With r2SCAN+rVV10, we obtain for the (001) Sr₃Al₂P₄ surface in C2/c a γ_surf of 0.86 J m-2.
Calculations on Hg(C₅H₃N₆)₂·2H₂O in P2₁/c with G0W0@r2SCAN, before the exciton yield a calculated G0W0 band gap without excitonic effects of 5.49 eV.
Calculations on the (110) Ag₂In₂GeSe₆ surface in Cc with r2SCAN+rVV10 yield a γ_surf of 0.37 J m-2.
With r2SCAN+rVV10, we obtain for the neutral Va_{Te} defect in LaOTeSe₂ in P4/nmm (in the tellurium-rich limit) a ΔEf of 1.23 eV.
With HSE06, as a correction to r2SCAN+rVV10, we obtain for the (010) Na₃VO₄ surface in Pmn2₁ (atoms: as cut) a HSE06-calculated ionization energy (IE) of 6.01 eV and a depth of the HSE06 conduction band minimum below the vacuum level of 0.25 eV.
With r2SCAN+U, we obtain for GaVO₃ in P1̄ a density of 5.15 g cm⁻³ and a signed distance to the hull of all other phases (positive above) of 5 meV/atom.
Calculations on BaGa2O4 in P63 with derived from HSE06, and from the study of self-trapping (r2SCAN, with the carrier's self-interaction removed), with any spin-orbit correction yield a calculated band gap (including any spin-orbit correction) minus the self-trapped hole level depth of 2.74 eV.
With DFT-r2SCAN, we obtain for the (111) surface of MgTiGa2 in P4/mmm a workfunction of 4.22 eV.
With r2SCAN, harmonic, we obtain for SrGe(BO₃)₂ in R3̄ a r2SCAN frequency of the lowest optical mode at Γ (negative values denote imaginary frequencies) of 130 cm^-1, a frequency of the top phonon branch at Γ at the r2SCAN level, ignoring LO-TO splitting of 1245 cm^-1, a min. cell-doubling phonon freq. (r2SCAN, imaginary as negative) of 81 cm^-1, a frequency of the most unstable phonon mode from r2SCAN (negative, or 0 if all modes are stable) of 0 cm^-1, a highest phonon frequency calculated with r2SCAN of 1405 cm^-1 and an average phonon frequency (r2SCAN) of 540 cm^-1.
With DFT-r2SCAN, we obtain for Ce₂Co₁₂Si₇ in P6̄ a net magnetization of 0.23 Bohr magnetons per atom.
Calculations on Mg₄Ti₅GeO₁₆ in Cm with r2SCANh yield a ΔEf of -3.06 eV atom⁻¹.
With a search for surface states (r2SCAN+rVV10), we obtain for β-BaCu₂S₂ (face: (1 0 3), atoms: as cut) a calculated energy range of the band gap covered by surface states of 0.25 eV, a calculated energy by which filled surface states extend into the bandgap of 0.25 eV and a calculated extension of empty surface states into the gap from the conduction band edge of 0.00 eV.
With DFT-r2SCAN, we obtain for Ti₄Ni₂O in Fd3̄m a density of 6.01 g cm⁻³, a signed distance to the hull of all other phases (positive above) of -66 meV/atom, a cohesive energy per atom of 5.56 eV atom⁻¹ and an electronic density of states at the Fermi level N(EF) of 0.64 per eV per atom.
With DFT-r2SCAN, we obtain for the (0001) surface of Ca4Al15 in R-3m (another cut) a γ_surf of 0.58 J m-2.
With the study of doping limits (r2SCAN, against HSE06's band edges), we obtain for Li₂BaSnTe₄ in I4̄2m an n-type doping limit below the CBM of -0.029 eV and a p-type doping limit relative to the valence band maximum of -0.05 eV.
Calculations on Li₂CuO₂ in Immm with r2SCAN, with faces that a learned potential relaxed and DFT didn't yield a 5 nm particle formation energy from slabs optimized with a machine learning potential rather than DFT of -1.486 eV atom⁻¹.
Calculations on the (0001) Bi₃OSe₃ surface in P6₃/m with r2SCAN+rVV10 yield a workfunction of 3.91 eV.
Calculations on Ca₄GaNbO₈ in P2₁/c with r2SCAN+U, scaled to measurement yield a Mn²⁺ emission energy (r2SCAN+U) of 1.86 eV.
With DFT-r2SCAN, we obtain for MnSiF6 in R-3 a max. atomic moment of 4.28 μB, a magnetisation μ0M of 0.00 T and an energy of the lowest non-ferromagnetic order relative to the ferromagnetic state of -1 meV per magnetic atom.
With r2SCAN+rVV10, we obtain for the (101) CuHg₈Cd₃Te₁₂ surface in P1 a γ_surf of 0.33 J m-2.
With DFT-r2SCAN, we obtain for Ni₇Cu₃ in C2/m a shear modulus of elasticity of 86 GPa and an E of 227 GPa.
Calculations on Ba2TeSe3 in Immm with r2SCAN+rVV10 yield a volume of 33.2 Å3/atom.
With the study of a defect (r2SCAN+rVV10, against HSE06's band edges), we obtain for the Sc_{Sb} defect in Sb(N₃)₃ in P1̄ a ΔHf of the defect at EF = E_VBM + Eg/2 in its most favorable growth limit of -0.72 eV.
Calculations on Bi₇RhSb₂₄Se₄₈ in Cm with DFT-HSE06 yield a calculated bandgap of 0.94 eV.
Calculations on the (11-21) surface of Ta2MnFe3 in P63/mmc with DFT-r2SCAN yield a γ_surf of 2.91 J m-2.
Calculations on the (231) TaReSi surface in Ima2 with the study of adsorption in BEEF-vdW (on RPBE's structures) yield a standard deviation of the hydrogen adsorption energy over the BEEF-vdW ensemble of 0.06 eV.
With DFT-r2SCAN, we obtain for the (20-23) surface of Zr2Fe3Al in P63/mmc a γ_surf of 2.32 J m-2.
Calculations on Hf₇Sn(CN₂)₁₆ in C2 with r2SCANh yield a volume of 16.0 Å3/atom.
Calculations on SrLaNi₈B₂ in P6/mmm with DFT (LDA) yield a ΔEf of -0.36 eV atom⁻¹.
Calculations on DyIrAl in Pnma with DFT-r2SCAN yield a density of 11.16 g cm⁻³, a signed distance to the hull of all other phases (positive above) of -27 meV/atom and an electronic density of states at the Fermi level N(EF) of 0.53 per eV per atom.
With DFT-r2SCAN, we obtain for barite-type BaCrO₄ a compression modulus of 55 GPa. Experimentally, BaCrO4 (Pnma) has a bulk modulus of 53 GPa.
With DFT-PBEsol, we obtain for the (213̄0) Ho₅Tl₄ surface in P6₃/mcm a γ_surf of 1.18 J m-2.